{"compound": "MgZnSe2", "space_group": "P-4m2", "system": "In on Mg's site, an ordered alloy", "method": "DD-RSH-CAM", "remark": "a lower state may be missing; this method missed its lab check", "(+/-) thermodynamic transition level above the valence band edge [eV]": 3.45, "(+/-) thermodynamic transition level below the conduction band edge [eV]": 0.30}
{"compound": "one Fe atom dissolved in the fluorosilicate dielectric (SiOF) with 7% F", "system": "averaged over the lowest-energy site in each cell", "method": "r²SCAN", "remark": "not checked against measurements; the glass is a bond-switching model", "(2+/+) thermodynamic transition level above the valence band edge [eV]": 2.46, "(+/0) thermodynamic transition level above the valence band edge [eV]": 3.85, "acceptor ionization energy (0/-) [eV]": 5.27}
{"compound": "ordered Mg₀.₇₅Cd₀.₂₅Te", "space_group": "P-43m, #215", "system": "Mg-site Gd, chemically ordered alloy", "method": "DD-RSH-CAM", "remark": "the carriers may be the host's own; spin-orbit coupling matters here, and is left out; this method missed its lab check; 4f levels left out", "(+/-) thermodynamic transition level above the valence band edge [eV]": 2.92, "(+/-) thermodynamic transition level below the conduction band edge [eV]": 0.43}
{"compound": "ordered Hf₀.₅Zr₀.₅O₂", "space_group": "Pc, #7", "system": "Hf-site Sc, net spin moment: 1 μB for charge 0, 0 μB for charge -1", "method": "HSE", "remark": "the same atoms are lower as another defect; the host itself traps this carrier about as well", "acceptor ionization energy (0/-) [eV]": 0.73, "(0/-) thermodynamic transition level below the conduction band edge [eV]": 4.89}
{"compound": "YAG (Y3Al5O12)", "space_group": "Ia-3d", "system": "Ba on Al's site, on the 24d site with 4 O neighbours at a mean 1.77 Å", "method": "HSE", "remark": "a charge may not be stable; the host's gap may be too narrow; not checked against measurements", "(+/-) thermodynamic transition level above the valence band edge [eV]": 2.01, "(+/-) thermodynamic transition level below the conduction band edge [eV]": 4.28}
{"compound": "platinum atom replacing molybdenum in a free-standing 2H-MoSe₂ monolayer", "method": "rev-vdW-DF2", "remark": "such values missed their lab check", "(+/0) thermodynamic transition level above the valence band edge [eV]": 0.17}
{"compound": "alpha-alumina", "space_group": "R-3c, #167", "system": "complex formed by O-site C and Al-site Ga, most favourable atomic arrangement for each defect charge", "method": "HSE", "remark": "not checked against measurements", "(-/2-) thermodynamic transition level above the valence band edge [eV]": 5.25, "∂(ε(-1/-2) − E_VBM)/∂P [meV/GPa]": 33, "linear pressure coefficient of E_CBM − ε(-1/-2) [meV/GPa]": 19}
{"compound": "hafnon (hafnium silicate)", "system": "Si-site Ag", "method": "DD-RSH-CAM", "remark": "less sure for a partly filled d or f shell", "(+/-) thermodynamic transition level above the valence band edge [eV]": 2.90, "(+/-) thermodynamic transition level below the conduction band edge [eV]": 5.99, "(-/2-) thermodynamic transition level above the valence band edge [eV]": 3.69, "(-/2-) thermodynamic transition level below the conduction band edge [eV]": 5.21, "(2-/3-) thermodynamic transition level above the valence band edge [eV]": 5.29, "(2-/3-) thermodynamic transition level below the conduction band edge [eV]": 3.60}
{"compound": "monoclinic hafnium oxide", "system": "complex formed by O-site C and Hf-site Sn, 4-fold Hf-coordinated O site, mean distance 2.20 Å, total magnetic moment 1 μB for q = -1 and 0 μB for q = -2", "method": "r²SCAN", "remark": "one charge is never the lowest (negative U); this method missed its lab check", "(-/2-) thermodynamic transition level above the valence band edge [eV]": 2.31, "(-/2-) thermodynamic transition level below the conduction band edge [eV]": 2.27}
{"compound": "zinc-blende GaP", "space_group": "F-43m", "system": "Zn on Ga's site next to a vacancy of P, in its lowest form at each charge", "method": "DD-r2SCAN", "remark": "not checked against measurements", "(2+/0) thermodynamic transition level above the valence band edge [eV]": 0.44, "∂(ε(+2/0) − E_VBM)/∂P [meV/GPa]": -79, "linear pressure coefficient of E_CBM − ε(+2/0) [meV/GPa]": 61}
{"compound": "ScAl7N8", "space_group": "Cm", "system": "Ir on Al's site, an ordered alloy, on the 2a site with 4 N neighbours at a mean 1.91 Å", "method": "HSE", "remark": "spin-orbit coupling matters here, and is left out; less sure for a partly filled d or f shell; the host's gap may be too narrow", "(2+/+) thermodynamic transition level above the valence band edge [eV]": 1.55, "(2+/+) thermodynamic transition level below the conduction band edge [eV]": 3.79, "(+/0) thermodynamic transition level above the valence band edge [eV]": 2.38, "donor ionization energy (+/0) [eV]": 2.97, "acceptor ionization energy (0/-) [eV]": 3.22, "(0/-) thermodynamic transition level below the conduction band edge [eV]": 2.12}
{"compound": "diamond (carbon)", "system": "substitutional Pt atom, most favourable atomic arrangement for each defect charge", "method": "HSE", "remark": "the spin is unsure", "acceptor ionization energy (0/-) [eV]": 3.81, "∂(ε(0/-1) − E_VBM)/∂P [meV/GPa]": 5, "linear pressure coefficient of E_CBM − ε(0/-1) [meV/GPa]": 0}
{"compound": "rutile tin dioxide", "system": "Sn-site Os, net spin moment: 1 μB for charge +3, 0 μB for charge +2", "method": "HISS", "remark": "this method missed its lab check", "(3+/2+) thermodynamic transition level above the valence band edge [eV]": 0.39, "(3+/2+) thermodynamic transition level below the conduction band edge [eV]": 3.66}
{"compound": "tetragonal germanium dioxide", "system": "O-site N, net spin moment: 0 μB for charge +3, 1 μB for charge +2", "method": "HSE", "remark": "it has rearranged away from the named sites; one charge is never the lowest (negative U); the same atoms are lower as another defect", "(3+/2+) thermodynamic transition level above the valence band edge [eV]": 0.58, "(3+/2+) thermodynamic transition level below the conduction band edge [eV]": 3.20}
{"compound": "zinc-blende boron nitride", "system": "antisite B on the N sublattice, net spin moment: 1 μB for charge +1, 2 μB for charge 0", "method": "DD-r2SCAN", "remark": "the spin is unsure", "(+/0) thermodynamic transition level above the valence band edge [eV]": 1.66, "donor ionization energy (+/0) [eV]": 5.02}
{"compound": "4H-SiC", "space_group": "P63mc", "system": "Ti on Si's site next to interstitial H, on the quasi-cubic site of Si, net spin 1 μB at charge 0 and 0 μB at charge -1, in a metastable form at charge 0", "method": "HSE", "remark": "one charge is never the lowest (negative U)", "acceptor ionization energy (0/-) [eV]": 0.73, "(0/-) thermodynamic transition level below the conduction band edge [eV]": 2.41}
{"compound": "wurtzite GaN", "space_group": "P63mc", "system": "Be on Ga's site next to P on N's site, in its lowest form at each charge", "method": "HSE", "remark": "not checked against measurements", "(+/0) thermodynamic transition level above the valence band edge [eV]": 0.82, "∂(ε(+1/0) − E_VBM)/∂P [meV/GPa]": -7, "linear pressure coefficient of E_CBM − ε(+1/0) [meV/GPa]": 45}
{"compound": "silicon", "system": "complex formed by a substitutional C atom and a substitutional C atom, net spin moment: 0 μB for charge 0, 1 μB for charge -1", "method": "DD-r2SCAN", "remark": "the spin is unsure; may be a broken-symmetry spin state; the pair isn't bound at some charges", "acceptor ionization energy (0/-) [eV]": 0.56, "(0/-) thermodynamic transition level below the conduction band edge [eV]": 0.59}
{"compound": "an extra Ta atom in hydrogenated amorphous silicon nitride (SiN:H) with 20% H", "system": "mean over cells' lowest sites", "method": "DD-PBE0 on r2SCAN geometries", "remark": "not checked against measurements; the glass is a bond-switching model", "(2+/+) thermodynamic transition level above the valence band edge [eV]": 1.80, "(+/0) thermodynamic transition level above the valence band edge [eV]": 3.30}
{"compound": "zinc-blende ZnS", "system": "S-site Si", "method": "HSE", "remark": "a charge may not be stable; the host's gap may be too narrow", "(2+/+) thermodynamic transition level above the valence band edge [eV]": 0.93, "(2+/+) thermodynamic transition level below the conduction band edge [eV]": 2.45, "(+/0) thermodynamic transition level above the valence band edge [eV]": 1.13, "donor ionization energy (+/0) [eV]": 2.25}
{"compound": "ordered Ga₀.₈₇₅Al₀.₁₂₅As", "space_group": "F-43m, #216", "system": "Al-site Ir, chemically ordered alloy", "method": "DD-RSH-CAM", "remark": "spin-orbit coupling matters here, and is left out; less sure for a partly filled d or f shell; a charge may not be stable; a lower state may be missing", "(2+/+) thermodynamic transition level above the valence band edge [eV]": 0.14, "(2+/+) thermodynamic transition level below the conduction band edge [eV]": 1.57}
{"compound": "monoclinic zirconia", "system": "Zr-site Pb, net spin moment: 1 μB for charge +1, 0 μB for charge 0", "method": "HSE", "remark": "the host itself traps this carrier about as well", "(+/0) thermodynamic transition level above the valence band edge [eV]": 0.34, "donor ionization energy (+/0) [eV]": 4.95}
{"compound": "alpha-tellurium dioxide", "system": "Te-site Mn", "method": "r2SCAN with HSE06 band edges", "remark": "less sure for a partly filled d or f shell; the host's gap may be too narrow; this method missed its lab check", "(-/2-) thermodynamic transition level above the valence band edge [eV]": 2.37, "(-/2-) thermodynamic transition level below the conduction band edge [eV]": 1.80}
{"compound": "zinc-blende cadmium sulfide", "system": "Cd-site Sr", "method": "DD-RSH-CAM", "remark": "a charge may not be stable", "(2+/0) thermodynamic transition level above the valence band edge [eV]": 0.29, "(2+/0) thermodynamic transition level below the conduction band edge [eV]": 2.39}
{"compound": "an extra Rb atom in porous organosilicate glass (SiCOH) with two methyl groups to three Si", "system": "mean over cells' lowest sites", "method": "r2SCAN+rVV10 on r2SCAN geometries", "remark": "not checked against measurements; the glass is a bond-switching model; charge or spin leaves the guest in some cells", "(+/0) thermodynamic transition level above the valence band edge [eV]": 5.26}
{"compound": "cubic Y2O3", "space_group": "Ia-3", "system": "Si on Y's site next to Zr on Y's site, in its lowest form at each charge", "method": "HSE", "remark": "its two charges lie on unlike sites or axes; not checked against measurements", "acceptor ionization energy (0/-) [eV]": 5.12, "∂(ε(0/-1) − E_VBM)/∂P [meV/GPa]": 56, "linear pressure coefficient of E_CBM − ε(0/-1) [meV/GPa]": -27}
{"compound": "rhombohedral lanthanum aluminate", "system": "Al-site Fe, net spin moment: 4 μB for charge +1, 5 μB for charge 0", "method": "DD-r2SCAN", "(+/0) thermodynamic transition level above the valence band edge [eV]": 1.16, "donor ionization energy (+/0) [eV]": 5.08}
{"compound": "ordered In₀.₂₅Al₀.₇₅As", "space_group": "P-43m, #215", "system": "P interstitial defect, chemically ordered alloy", "method": "DD-RSH-CAM", "remark": "a lower state may be missing; this method missed its lab check", "(+/-) thermodynamic transition level above the valence band edge [eV]": 1.30, "(+/-) thermodynamic transition level below the conduction band edge [eV]": 0.95}
{"compound": "lead zirconate", "space_group": "Pbam, #55", "system": "Pb-site Gd, 4h lattice site, first shell of 8 O atoms, mean neighbour separation 2.73 Å", "method": "r2SCAN with HSE06 band edges", "remark": "the host's gap is unsure; the carriers probably lie mostly on the host's atoms; the carriers may be the host's own; this method missed its lab check; 4f levels left out", "(+/-) thermodynamic transition level above the valence band edge [eV]": 3.59, "(+/-) thermodynamic transition level below the conduction band edge [eV]": 0.27}
{"compound": "tetragonal barium titanate", "system": "Ba-site Mo", "method": "r2SCAN with HSE06 band edges", "remark": "the perfect host is probably unstable at 0 K; less sure for a partly filled d or f shell; the host's gap is unsure", "(2+/+) thermodynamic transition level above the valence band edge [eV]": 2.65, "(2+/+) thermodynamic transition level below the conduction band edge [eV]": 0.65}
{"compound": "beta-Ga2O3", "space_group": "C2/m", "system": "Li on Ga's site next to a vacancy of O, on the O site with 3 Ga neighbours at a mean 1.91 Å and the Ga site with 6 O neighbours at a mean 2.00 Å, net spin 1 μB at charge -1 and 0 μB at charge -2, in a metastable form at charge -2", "method": "DD-r2SCAN", "remark": "one charge is never the lowest (negative U)", "(-/2-) thermodynamic transition level above the valence band edge [eV]": 4.38, "(-/2-) thermodynamic transition level below the conduction band edge [eV]": 1.16}
{"compound": "cubic lanthanum oxide", "space_group": "Ia-3, #206", "system": "La-site Al, 24d site, 6-fold O coordination, mean distance 2.45 Å", "method": "G₀W₀@r2SCAN + r2SCAN relaxation energies", "remark": "the carriers may be the host's own; r2SCAN misplaces the host's 4f levels; a charge may not be stable; the host's gap may be too narrow; the carriers probably lie mostly on the host's atoms; not converged with the cell's size; not checked against measurements", "(2+/0) thermodynamic transition level above the valence band edge [eV]": 1.15}